We ran PBEsol on Ga2AlAsP2 [C2221] (remark: without LO-TO splitting) and found that its maximum zone-center phonon frequency (no LO-TO splitting) is 432 1/cm. When Al6N2P3As [P3m1] is calculated with r2SCAN, the ΔE$_f$ is -0.7 eV atom⁻¹. When C52H46O4 [P-1] (at 1 GPa) is calculated with LDA, the theoretical E$_{gap}$ is 1.8 eV. When NaCaLuH$_6$ [No. 174] (+0.8% biaxial strain in the (11-20) plane) is calculated with r2SCAN, the m$_e$* is 1.04 mₑ. When Eu$_2$PtCuAl$_4$ [No. 38] is calculated with HSEsol, the net magnetic moment μ is 1.8 μB/atom. We ran HSE06+D3(BJ) on TaSe$_2$ [No. 166] and found that its electronic density of states near the Fermi level (within about 0.2 eV) is 0.426 states/eV per atom and its Fermi-surface average of v$_F$ is 6.269 10⁵ m/s. When wolframite-type MnMoO$_4$ (-2.25% biaxial strain in the (001) plane) is calculated with SCAN, the net magnetic moment μ is 0.8 μB/atom. When C16H10HgN4S4 [C2] (-1.6% biaxial strain in the (001) plane) is calculated with HSE06+D3, the maximum first-shell bond length around sulfur is 1.721 angstrom.